reaction AlH(hfac)* → Al(hfac)* + H* on Rh(111), hfac: hexafluoroacetylacetonate by RPBE//rev-vdW-DF2 → activation energy from the adsorbed reactant 0.10 eV
gas-phase reaction TaCl4(OMe) → TaCl4 + OMe by CCSD(T)//PBE0-D3(BJ) (remark: not checked against measurements) → BDE at 298 K 400.6 kJ/mol
amorphous In-Ga-Zn-O (In:Ga:Zn = 2:1:2), Zn atom (bonded to 5 O at 1.97 to 2.22 Å), defect-free, quenched sample 3 by HSE06 on r²SCAN geometries (remark: such values missed their lab check; a learned potential made the glass; the sign means little, as η is near 1) → ⁶⁷Zn quadrupole coupling constant (C_Q) -20.8 MHz
bare c(4×4)β-reconstructed GaAs(001) surface, neutral Be atom on Ga's site, 1.28 nm² cell by RPBE//r²SCAN+rVV10 (remark: r2SCAN+rVV10 missed its lab check) → segregation energy from the ninth atomic layer to the third atomic layer (negative if favourable) -0.03 eV, segregation energy from the ninth atomic layer to the fifth atomic layer (negative if favourable) 0.14 eV, segregation energy from the ninth atomic layer to the seventh atomic layer (negative if favourable) 0.06 eV
interstitial H in loosely packed, low-density amorphous InGaZnO4 (5.24 g/cm³), mean over 5 sites with 1 In around the site by HSE (remark: a learned potential made the glass; probably too shallow; leaves out levels buried in the valence band) → occupied Kohn-Sham level of H relative to the CBM, charge state -1 -2.17 eV
gaseous PtCl2 by PBE0-D3(BJ) (remark: spin-orbit coupling is treated only roughly) → permanent dipole moment 0.00 D, E_HOMO -8.42 eV, calculated frontier orbital energy gap 3.24 eV, zero-point vibrational energy 6.0 kJ/mol, entropy at 298 K and standard pressure 286 J/(mol K), strongest IR band position (harmonic) 436 cm^-1
amorphous Ga-Zn oxide (Ga:Zn = 1:5), H atom (neighbours Zn at 1.73 Å (which has 4 O), Zn at 1.79 Å (4 O); nearest O at 2.27 and 2.48 Å) with the most spin in its sphere at interstitial H (charge 0; as H on metal; nearest metals Zn at 1.7 Å, Zn at 1.8 Å, Zn at 2.4 Å, Zn at 2.7 Å and Zn at 3.4 Å) by HSE06 on r²SCAN geometries (remark: a learned potential made the glass; the structure isn't a minimum in HSE06; this form is never the stable one in HSE06) → isotropic hyperfine constant A_iso of ¹H 743 MHz, smallest-magnitude principal value of the ¹H hyperfine tensor 740 MHz, intermediate-magnitude principal value of the ¹H hyperfine tensor 743 MHz, ¹H HFCC (largest-magnitude principal component) 745 MHz
monoclinic hafnium(IV) oxide, Na-for-Hf substitution, net spin 3 μB at charge +2 and 2 μB at charge +1 by r²SCAN (remark: the spin is unsure; the same atoms are lower as another defect; one charge would lose its carrier to a band; such energies were too low in their lab check) → vertical PL energy, conduction band electron captured by the defect at q = +2 3.87 eV
gaseous Ir(CO)⁺, triplet, cation of: carbonyliridium by ωB97X-D3(BJ) → Hirshfeld charge q(Ir) 0.76 e, Hirshfeld fragment charge of CO 0.24 e, Ir Hirshfeld spin population 1.96, carbonyl ligand Hirshfeld spin population 0.04
bare bixbyite-type In2O3(111), reaction In(hfac)2* + Hhfac(g) → In(hfac)3* + H* (on O) at a top In atom (originally bonded to 5 O), 1.78 nm² cell by ωB97M-V//r²SCAN+rVV10 (remark: not checked against measurements; a state may be metastable; crowded by its periodic images) → ΔE of ligand uptake -1.44 eV
single H atom inserted into amorphous Mo2C, in one cell, at the most stable site, with nearby atoms Mo 1.81, Mo 1.88, Mo 2.00 Å away, without zero-point energy by PBEsol on rescaled r²SCAN geometries (remark: not checked against measurements; a learned potential made the glass) → energy change per atom on dissolving from H2 gas into the most stable site -0.23 eV
Cl on O's site in amorphous In-Ga-Zn oxide (In:Ga:Zn = 1:1:2), at an O site originally bonded to Zn at 1.93 Å, Zn at 2.01 Å, In at 2.08 Å, Zn at 2.11 Å, Fermi level at the conduction band minimum, against ½Cl2 and ½O2 by DD-PBE0 (remark: a learned potential made the glass; not checked against measurements; one site in one model; the ion has left its site, so it's more like an interstitial near a neutral vacancy) → ΔEf (charge -1) 1.51 eV
clean (0001) surface of β-Si3N4, Br atom (bonded to Si of the surface) of reacted HBr (split into Br (on Si) and H (on N)), coverage 0.67 per nm² by PBEsol ΔSCF on r²SCAN+rVV10 geometries (remark: not checked against measurements; the surface is metastable, as it has a lower form; other products may be lower) → Br 3d5/2 XPS chemical shift referenced to the Br atom bonded to H in the free HBr molecule -2.31 eV
dissociative (e,2e) reaction of gas-phase RuO2(OH) leading to neutral RuO(OH) and the O⁺ ion by r²SCAN-D4//ωB97X-D3(BJ) (remark: not checked against measurements; a ground state's spin is unsure) → thermodynamic energy threshold E_thr at 0 K 19.08 eV
the aqueous cleavage of the Si-Si bond of SiH3-SiH3 (a cluster model of silicon) by water (helped by ethylenediamine), 3 further explicit waters, etchant at 1 mol/L, associative path by ωB97M-V/SMD//B3LYP-D4 (remark: this method missed its lab check) → Gibbs free energy barrier at 25 °C (largest rise from the reactants or any preceding minimum) 70.3 kJ/mol, log10(k_Eyring/s⁻¹) per bond at 25 °C with 1 mol/L etchant 0.5, Eyring log(k2/M⁻¹ s⁻¹) per bond at 25 °C and infinite dilution 0.5
ZrO2(-111) (monoclinic, fluorinated surface, 18.0 F/nm²), ligand transfer F* + BCl3 → Cl* + BFCl2, which hands Cl to a top Zr atom (originally bonded to 5 F and 3 O), 1.33 nm² cell by RPBE//r²SCAN+rVV10 (remark: r2SCAN+rVV10 missed its lab check on barriers; a higher saddle may lie on the way; the starting site has a lower form; the surface is metastable, as it has a lower form; this method's largest rise lies between other states) → forward activation barrier starting from the adsorbed reactant 1.08 eV, energy of the TS referenced to the separated reactants 1.43 eV, Ea,reverse relative to an intermediate -0.02 eV